DFT results

Q: What does r²SCAN give for a Zn atom (bonded to 4 O at 1.84 to 2.19 Å) in InGaZnO4 in a low-density amorphous state at 5.53 g/cm³ (defect-free, melt-quenched sample 8) (remark: such values missed their lab check; a learned potential made the glass)?
A: The QCC C_Q for Zn-67 is -39.7 MHz and the quadrupolar asymmetry is 0.73.